First-principles data

Na₃C₂As (space group R3̄m, #166) | PBEsol | bulk modulus K: 41 GPa
DyInS₂ (space group R3̄m, #166) | r2SCAN+rVV10 | bulk modulus K: 49 GPa
Mo₃Au₂Si₆ (space group Immm, #71) | r2SCAN | bulk modulus K: 182 GPa
KSi₁₈C₁₈H₁₂Br (space group P312, #149) | r2SCAN | bulk modulus K: 52 GPa
Cs₂Zr₂₇Bi₁₈N₁₈ (space group P3m1, #156) | r2SCAN | bulk modulus K: 39 GPa
Mg₃Cd₃Zn₂S₈ (space group R3m, #160) | r2SCAN+rVV10 | bulk modulus K: 66 GPa
FeCoH (space group P2/m) | r2SCAN | bulk modulus K: 66 GPa
CsRbZn₈Sb₂Te₆O₃₂ (space group P1̄, #2) | r2SCAN | bulk modulus K: 94 GPa
Hf₂Cd₂N (space group P3̄m1, #164) | LDA | bulk modulus K: 134 GPa
holmium pyrogermanate (Ho₂Ge₂O₇) (space group C2/m, #12) | r2SCAN | bulk modulus K: 138 GPa
Ca₇CuAl₁₇Se₃₂ (space group P1, #1) | r2SCAN | bulk modulus K: 36 GPa
ScZrGe₂ (space group P2/c, #13) | r2SCAN+rVV10 | bulk modulus K: 114 GPa
NaBC (space group P-6m2) | r2SCAN | bulk modulus K: 143 GPa
Ge₂Ru₃O₁₀ (space group P2₁/c, #14) | r2SCAN | bulk modulus K: 119 GPa
TaPt₉Ga₂ (space group P3̄m1, #164) | r2SCAN | bulk modulus K: 253 GPa
Sr₃Pt₂O₇ (space group Cmc2₁, #36) | r2SCAN | bulk modulus K: 143 GPa